Calculated properties

Task: estimate the ωB97M-V/C-PCM//B3LYP-D4 result for the reaction in water in which H2O2, acting with HCl, oxidizes the Si–Ge bond of Si(GeH3)2(OH)-GeH3 (a molecular model of SiGe) (3 further explicit waters, etchant at 1 mol/L, its parts already together, multistep oxidation) (remark: this method missed its lab check; the change with temperature is unreliable; a structure keeps a stray imaginary mode; ωB97M-V's barriers for Ge and SiGe are far above those from measured etch rates).
Answer: lg(k/s⁻¹) per bond from Eyring theory at 80 °C and c(preassociated etchant) = 1 mol/L -3.5

Task: estimate the rev-vdW-DF2//r2SCAN+rVV10 result for the reaction Sc* + 3 F* + Si(CH3)3(OCH3)(g) → Sc vacancy + ScF2(OCH3)(g) + SiF(CH3)3(g) at a top Sc atom (originally bonded to 6 F) on six-coordinated surface site of ScF3(100) (1.62 nm² cell) (remark: r2SCAN+rVV10 missed its lab check on which materials etch; includes a rearrangement of the surface; the vacancy's form may be peculiar to r2SCAN+rVV10).
Answer: energy of the overall reaction per atom removed 4.30 eV

Q: What does HSE06 on r2SCAN geometries give for an O atom (bonded to 2 Ga and 1 Zn; 3.44 Å from the defect) at an O vacancy (charge 0; the missing O was bonded to 2 In, 1 Ga and 1 Zn; nearest metals In at 1.8 Å, Zn at 1.9 Å, In at 2.3 Å, Zn at 3.2 Å and Ga at 3.2 Å) in amorphous 1:3:2 indium-gallium-zinc oxide (remark: such values missed their lab check; a learned potential made the glass; includes a lasting rearrangement of the glass; the sign means little, as η is near 1)?
A: The ¹⁷O quadrupole coupling C_Q (eQV_zz/h) is -2.42 MHz.

Q: What does r2SCAN+rVV10 give for the reaction O-GaEt2* + H2O → O-GaEt(OH)* + C2H6 (co-reactant's ligand exchange; following O-H* + GaEt3 → O-GaEt2* + C2H6; the grafted Ga is bonded to one O and one OH of the surface) on hydroxylated rutile SnO2(110) at terminal and bridging OH coverages of 4.7 and 4.7 per nm² (1.29 nm² cell) (remark: not checked against measurements; sensitive to the slab's thickness)?
A: The adsorption energy before reaction, E(adsorbed) − E(separated) is -0.77 eV, the reaction energy from separated reactants to separated products is -1.28 eV, the energy of the separated products relative to the separated reactants, at the best site found is -1.41 eV, the product-complex energy relative to the separated reactants (products adsorbed, not yet desorbed) is -1.52 eV and the E_des of the gaseous product is 0.24 eV.

Task: estimate the r2SCAN ΔSCF on r2SCAN+rVV10 geometries result for an O atom (bonded to 3 Ta of the surface) of reacted CO2 (split into CO (on Ta) and O (on Ta)) on clean Ta(110) surface (coverage 0.81 per nm²) (remark: not checked against measurements; other products may be lower).
Answer: O 1s binding energy shift relative to O bonded to C in gas-phase CO2 (work function of the adsorbate-free surface added) -6.15 eV, O 1s BE shift, initial-state part (adsorbate-free surface WF added, reference: O bonded to C in gas-phase CO2) -0.98 eV and electronic relaxation part of the work-function-corrected oxygen 1s XPS shift vs. O attached to C in CO2 vapour (Φ of the adsorbate-free surface added) -5.17 eV

Q: What does LAK with a full core hole on r2SCAN geometries give for an O atom (neighbours Ga at 1.82 Å (which has 4 O), Zn at 1.97 Å (5 O), In at 2.13 Å (6 O)) in amorphous 3:2:1 indium-gallium-zinc oxide (defect-free, quenched sample 2, 1 eV broadening, energy scale calibrated to ZnO's measured peak) (remark: such values missed their lab check; a learned potential made the glass)?
A: The onset energy of the oxygen K-edge NEXAFS spectrum at the 0.25 Mb level is 532.06 eV, the centroid energy of the O K-edge absorption spectrum between 528 and 548 eV is 538.29 eV, the O K-edge XANES peak energy (peak 1 of 2) is 534.7 eV and the energy of the 2nd of 2 maxima in the oxygen K-edge X-ray absorption spectrum is 538.0 eV.

Task: estimate the HSE06 (relaxed in HSE06) result for interstitial H in non-crystalline In-Ti oxide of metal ratio In:Ti = 5:1 (remark: a learned potential made the glass; not checked against measurements; leaves out levels buried in the valence band; some of its traps are shallow in r2SCAN, and may ionise in a larger cell).
Answer: standard deviation of the filled Kohn-Sham defect-level position over sites, q = -1, as OH beside two trapped electrons 0.30 eV

Task: estimate the r2SCAN result for the point defect Rh_Ag in cubic Ag (silver) in Fm-3m, #225.
Answer: QTAIM atomic charge q(Rh) -0.23 e, Rh magnetic moment 0 μB and d_min(Rh-Ag) 2.87 angstrom

Task: estimate the HSE06 result for an O vacancy with added H near the Al2O3/Ga-terminated GaAs(001) interface (0.1 Å into the amorphous Al2O3 from interface 1, the upper cation-terminated (001) face of GaAs against Al2O3) (remark: one site in one model; a metastable level; this method missed its lab check).
Answer: ε(0/-1) − E_VBM, GaAs 0.74 eV

Task: estimate the r2SCAN result for Cl_i-S_Si in Si (silicon) (in its lowest form at each charge).
Answer: trap level Et − Ev (1+/0) 0.63 eV, pressure derivative of the (+1/0) level position above the valence-band maximum 17 meV/GPa and rate of change with pressure of EC − ET for the (+1/0) level -35 meV/GPa

Q: What does r2SCAN give for an O atom (bonded to 3 In and 1 Zn; 2.61 Å from the defect) at an O vacancy holding one H (charge +1; as H on metal; the missing O was bonded to 3 In and 1 Zn; nearest metals In at 2.0 Å, In at 2.1 Å, Zn at 2.5 Å, In at 2.6 Å and Zn at 3.2 Å) in amorphous In-Ga-Zn oxide (In:Ga:Zn = 2:1:3) (remark: not checked against measurements; a learned potential made the glass; without the cell's charged background, about 0.2 eV higher per unit of positive charge; with the core hole its sign may differ)?
A: The initial-state chemical shift of the O 1s binding energy from its mean in the defect-free film is 0.42 eV and the O 1s binding energy shift in the initial-state approximation, relative to the same atom without the defect is 0.41 eV.

Task: estimate the r2SCAN result for an O atom (of a hydroxyl; neighbours Ga at 1.99 Å (which has 5 O), Ga at 2.18 Å (6 O), In at 2.25 Å (6 O); H at 0.967 Å; 0.97 Å from the defect) at interstitial H (charge -1; as a hydroxyl; nearest metals Ga at 2.4 Å, Ga at 2.7 Å, In at 2.7 Å, Ga at 2.8 Å and In at 3.2 Å) in amorphous In-Ga oxide (In:Ga = 1:5) (remark: such values missed their lab check; a learned potential made the glass; it may ionize in a larger cell; metals trap two of the electrons, and in HSE06 such forms are almost never as stable as charge +1).
Answer: ¹⁷O quadrupole coupling C_Q (eQV_zz/h) -6.72 MHz and asymmetry parameter of the nuclear quadrupole interaction 0.44

Q: What does r2SCAN give for a Ga atom (bonded to 4 O; 2.45 Å from the defect) at interstitial H (charge +1; as a hydroxyl; nearest metals Ga at 2.5 Å, Ga at 2.5 Å, In at 2.8 Å, In at 2.8 Å and Ga at 3.2 Å) in InGaZnO4 in the amorphous state (remark: not checked against measurements; a learned potential made the glass; includes a lasting rearrangement of the glass; without the cell's charged background, about 0.2 eV higher per unit of positive charge; with the core hole its sign may differ)?
A: The initial-state chemical shift of the Ga 1s binding energy from its mean in the defect-free film is -0.10 eV and the Ga 1s binding energy shift in the initial-state approximation, relative to the same atom without the defect is 0.15 eV.

Task: estimate the HSE06 on r2SCAN geometries result for an H atom (of a hydroxyl; nearest O at 0.972 and 1.97 Å; its O has Ga at 2.05 Å (which has 6 O), Ga at 2.12 Å (5 O), In at 2.25 Å (5 O)) at an O vacancy holding two H (charge +2; as one H on metal and a hydroxyl; the missing O was bonded to 2 In and 2 Ga; nearest metals Ga at 1.9 Å, Ga at 2.4 Å, In at 2.5 Å, In at 3.0 Å and In at 3.4 Å) in amorphous 2:3:1 indium-gallium-zinc oxide (remark: such values missed their lab check, which had only other elements; a learned potential made the glass).
Answer: electric quadrupole coupling constant C_Q of the ²H nucleus 0.272 MHz and asymmetry parameter of the nuclear quadrupole interaction 0.03

Task: estimate the rev-vdW-DF2 result for the RuCl3–Cl bond-breaking step RuCl4* → RuCl3* + Cl* on Al-terminated RuAl(100) with 2.8 CH3CH(CH2)CH3 nm⁻² preadsorbed (1.07 nm² cell).
Answer: stretched Ru-Cl bond length in the TS geometry (bond breaking) 3.04 angstrom, imaginary frequency of the transition state (magnitude, rigid slab) 111 cm⁻¹, Bader charge on the adsorbate in the transition state (net) -2.96 e and ZPVE correction to the forward barrier height -0.02 eV

Q: What does binary-encounter-Bethe (BEB) theory on G0W0 levels//ωB97X-D3(BJ) give for gaseous CaH (name: calcium monohydride) (remark: not checked against measurements)?
A: The E(σ_max) for electron-impact ionization is 31 eV.

Task: estimate the r2SCAN+rVV10 result for the band of the antisymmetric Si-C stretch of CH3 bonded to Mo and Si (one mode per cell) at the reacting site before the step Cl* + SiMe3* → SiMe3Cl (earlier: SiMe3Cl dissociates at its bond to Cl) on bare Mo(110) (1.1 nm² cell) (remark: such values missed their lab check in r2SCAN+rVV10).
Answer: ν̃_harm 647 cm⁻¹

Q: What does r2SCAN give for interstitial H in non-crystalline In-W oxide of metal ratio In:W = 5:1 (charge -1, with H bonded to In at 1.86 Å, In at 2.03 Å, and 2.59 Å from the nearest O) (remark: a learned potential made the glass; this method's wavenumbers just missed their lab check)?
A: The frequency of the highest harmonic H mode is 1375 cm⁻¹ and the net charge on H by Bader partitioning is -0.43 e.

Q: What does ωB97M-V//ωB97X-D3(BJ) give for the oxidative addition Ir(CH2CHCH2)(CO)3(g) + NH3(g) → IrH(CH2CHCH2)(NH2)(CO)3(g) (remark: this method missed its lab check on transition metals' reaction enthalpies)?
A: The enthalpy of reaction at 298 K is 78.9 kJ mol⁻¹, the reaction Gibbs energy ΔrG at 100 °C and 1 bar is 128.6 kJ mol⁻¹, the reaction Gibbs energy ΔrG at 200 °C and 1 bar is 142.1 kJ mol⁻¹, the reaction Gibbs energy ΔrG at 300 °C and 1 bar is 155.5 kJ mol⁻¹ and the reaction Gibbs energy ΔrG at 400 °C and 1 bar is 168.8 kJ mol⁻¹.

Q: What does RPBE on r2SCAN geometries give for interstitial Ir in RuSi in Pm-3m (remark: not checked against measurements; it pushes an atom of Ru off its site)?
A: The heat of solution of Ir from bulk iridium is 6.88 eV.

Q: What does binary-encounter-Bethe (BEB) theory on G0W0 levels//ωB97X-D3(BJ) give for gaseous BeH2 (name: beryllium dihydride) (remark: this method missed its lab check)?
A: The peak total electron-impact ionisation cross-section is 2.99 Å².

Task: estimate the PBE0-D3(BJ)/SMD//B3LYP-D4 result for the aqueous cleavage of the Si-N bond of Si(OH)3-NHSiF3 (a cluster model of silicon nitride) by OH⁻ (3 further explicit waters, etchant at 1 mol/L, associative path) (remark: this method missed its lab check; ωB97M-V's Si-N barriers are far below those from measured etch rates).
Answer: effective activation Gibbs energy at 25 °C (maximum rise above the lowest preceding minimum, reactants included) 67.4 kJ mol⁻¹ and log10 of the Eyring rate constant per bond (s⁻¹) at 25 °C and 1 M etchant 1.0

Q: What does r2SCAN give for an In atom (bonded to 6 O at 2.14 to 2.28 Å) in amorphous In-Ga-Zn oxide (In:Ga:Zn = 2:1:1) (defect-free, quenched sample 8) (remark: such values missed their lab check, which had only other elements; a learned potential made the glass)?
A: The QCC C_Q for In-115 is -140 MHz and the asymmetry parameter of the nuclear quadrupole interaction is 0.50.

Task: estimate the HSE06 result for the point defect Cl_i in cubic ordered In0.25Al0.75P in P-43m, #215 (an ordered alloy) (remark: a lower state may be missing; the host's gap may be too narrow; this method missed its lab check).
Answer: trap level Et − Ev (1+/1-) 1.37 eV and trap depth Ec − Et (1+/1-) 1.03 eV

Task: estimate the r2SCAN+rVV10 result for the band of the rock of CH3 bonded to C (mixed with the rock of CH2 bonded to C and N; the 2nd highest in wavenumber of 3 such; one mode per cell) at the reacting site after the step Ge-H* + Hf(NEtMe)4 → Ge-Hf(NEtMe)3* + HNEtMe on Ge(100)-(2×1)-H phase with all dimers doubly occupied as H–Ge–Ge–H (1.3 nm² cell) (remark: the product may have lower forms).
Answer: share of the assigned vibration in the band 46 %

Task: estimate the collision-limit rate theory on CCSD(T)//ωB97X-D3(BJ) result for the gas-phase ligand-exchange reaction NbH2Cl3 + BH3 → NbH3Cl2 + BH2Cl (remark: not checked against measurements; no saddle was found, and the real rate may be far lower; the pair may be trapped as a complex).
Answer: base-10 logarithm of an upper limit to the limiting high-pressure rate constant k∞ in cm³ molecule⁻¹ s⁻¹ at 100 °C -13.2, base-10 logarithm of an upper limit to the limiting high-pressure rate constant k∞ in cm³ molecule⁻¹ s⁻¹ at 200 °C -12.3, base-10 logarithm of an upper limit to the limiting high-pressure rate constant k∞ in cm³ molecule⁻¹ s⁻¹ at 300 °C -11.6 and base-10 logarithm of an upper limit to the limiting high-pressure rate constant k∞ in cm³ molecule⁻¹ s⁻¹ at 400 °C -11.2

Task: estimate the HSE06 result for N on O's site with added H near the interface of amorphous Al2O3 on amorphous InGaZnO4 (0.6 Å into the amorphous InGaZnO4 from interface 2) (remark: one site in one model; the passivant doesn't stay bonded at the defect; this method missed its lab check).
Answer: Fermi contact coupling of 14N at the atom carrying the most spin, charge state +1 29.7 MHz

Task: estimate the r2SCAN on r2SCAN+rVV10 geometries result for a Si atom (in a molecule with no bond to the surface; bonded to O and 3 C) of intact adsorbed SiMe3(OMe) on Ru(0001), with a quarter layer of O in hcp hollows (2×2) (coverage 0.99 per nm²).
Answer: net Bader charge of the silicon atom in the ground state 2.88 e

Q: What does PW6B95-D3(BJ)//ωB97X-D3(BJ) give for the pre-reaction complex of the gas-phase protonolysis RuOF4 + CH3CH(CH3)OH → RuO(CH3CH(CH3)O)F3 + HF (singlet) (remark: not checked against measurements)?
A: The H − H(separated reactants) at 298 K is -61.7 kJ mol⁻¹.

Q: What does HSE06 on r2SCAN geometries give for an O atom (bonded to 1 Ga and 3 Zn; 3.42 Å from the defect) at interstitial H (charge +1; as a hydroxyl; nearest metals Zn at 2.4 Å, Zn at 2.6 Å, Ga at 2.6 Å, In at 2.8 Å and Ga at 2.8 Å) in amorphous 1:1:2 indium-gallium-zinc oxide (remark: such values missed their lab check; a learned potential made the glass)?
A: The ¹⁷O quadrupole coupling C_Q (eQV_zz/h) is 3.85 MHz.

Task: estimate the RPBE//r2SCAN+rVV10 result for the reaction Ca* + CO(g) → Ca(CO)* at a top Ca atom (originally bonded to 7 F) on CaF2(111) surface (1.52 nm² cell) (remark: not checked against measurements).
Answer: reaction energy ΔE for taking up the ligand 0.00 eV

Q: What does rev-vdW-DF2 give for CH2 adsorbed on Rh(111) already carrying 6.0 Cl adatoms per square nanometre (1.01 nm² cell)?
A: The net QTAIM charge on the adsorbate is -0.15 e, the Δφ on adsorption is -0.04 eV and the ω_max of the adsorbate (harmonic) is 3007 cm⁻¹.